HISS gives a Si vacancy with added H near the interface of HfO2/SiO2 on Si(001) (3.0 Å into the Si from interface 1, the upper (001) face of Si against SiO2) (remark: one site in one model; one charge is only metastable; the same calculation in HSE06 missed its lab check) an ε(-1/-2) − E_VBM, Si of 1.66 eV.
HISS predicts that interstitial O near the interface of HfO2 on Si(001) (0.7 Å into the Si from interface 1, the upper (001) face of Si against HfO2, bonded to 2 Si at charge 0, bonded to 1 Hf + 2 Si at charge -2) (remark: one site in one model; one charge is only metastable; the same calculation in HSE06 missed its lab check) has an ε(0/-2) − E_VBM, Si of 1.79 eV.
r²SCAN predicts that an O vacancy with added H and Cl near the interface of SiO2 on Si(001) (model 2) (0.8 Å into the Si from interface 1) (remark: one site in one model; one charge is only metastable; the same calculation in HSE06 missed its lab check) has an ε(+2/+1) − E_VBM, Si of -0.01 eV, an ε(+2/0) − E_VBM, Si of -0.59 eV and an ε(+1/0) − E_VBM, Si of -1.17 eV.
HSE06 predicts that an O-vacancy center plus extra F in the near-interface region of the Si₄O₅N₂/Si(001) structure (depth in a-Si₄O₅N₂ = 4.7 Å, relative to interface 1) (remark: one site in one model; one charge is only metastable; its depth differs with its charge; this method missed its lab check) has an ε(0/-1) − E_VBM, Si of 1.52 eV.